Simulation summary

Calculations on monoclinic P21/c Hf$_{0.5}$Zr$_{0.5}$O$_2$ co-doped with Sc (3.12%) and Ta (3.12%) on the cation sublattice (zero external stress, random alloy modelled by one Hf$_{15}$Zr$_{15}$ScTaO$_{64}$ SQS) with DFT (PBEsol) (remark: not checked against measurements) yield a mean optical permittivity of 5.16.
With DFT-LDA, we obtain for t-ZrO$_2$ (P42/nmc) (film constrained in plane to the (011) net of the polar phase, biaxially strained by -3%, in its own energetically favored orientation) (remark: not checked against measurements) a mean optical permittivity of 5.58.
With r2SCAN meta-GGA, we obtain for tetragonal (P42/nmc) Hf0.5Zr0.5O2 with Si on 6.25% of the cation sites (clamped to the polar phase's (111) plane at +3% biaxial strain, in its own lowest orientation, one quasi-random Hf15Zr15Si2O64 cell) (remark: not checked against measurements; the tetragonal cell is distorted, and is tetragonal only on average) a mean optical permittivity of 4.72.
With DFT (PBEsol), we obtain for tetragonal (P42/nmc) ZrO2 with Ta on 3.12% of the cation sites and N on 1.56% of the anion sites (stress-free, one quasi-random Zr31TaO63N cell) (remark: not checked against measurements) a mean optical permittivity of 5.66.
Calculations on Pca2₁ Hf$_{0.5}$Zr$_{0.5}$O$_2$:N (3.12% anion-site substitution, 1.56% of O sites vacant for charge compensation) (zero external stress, random alloy modelled by one Hf$_{16}$Zr$_{16}$O$_{61}$N$_2$ SQS) with DFT (PBEsol) (remark: not checked against measurements) yield a mean optical permittivity of 5.41.
With DFT (PBEsol), we obtain for polar orthorhombic (Pca21) Hf0.5Zr0.5O2 with Y on 3.12% of the cation sites, Sc on 3.12% of the cation sites and compensating vacancies on 1.56% of the O sites (stress-free, one quasi-random Hf15Zr15YScO63 cell) (remark: not checked against measurements) a mean optical permittivity of 5.25.
With DFT-LDA, we obtain for polar o-phase HfO$_2$ with Zr replacing 75% of the cations plane by plane, in adjacent cation planes normal to its b axis (Zr$_{24}$Hf$_8$O$_{64}$ periodic cell, no epitaxial constraint, relaxed lattice) (remark: not checked against measurements) a mean optical permittivity of 5.42.
Calculations on tetragonal (P42/nmc) HfO$_2$ co-doped with 6.25 at.% Mg and 12.5 at.% Ta (cation basis) (zero external stress, random alloy modelled by one Hf$_{26}$Ta$_4$Mg$_2$O$_{64}$ SQS) with DFT-LDA (remark: not checked against measurements; the tetragonal cell is distorted, and is tetragonal only on average) yield a mean optical permittivity of 5.23.